{"formula": "underdense amorphous InGaZnO4 of density 5.24 g/cm³", "case": "Ga atom (bonded to 4 O at 1.83 to 1.90 Å), defect-free, quenched sample 5", "xc": "HSE06 on r2SCAN geometries", "remark": "such values missed their lab check; a learned potential made the glass", "C_Q(⁷¹Ga) [MHz]": 12.3}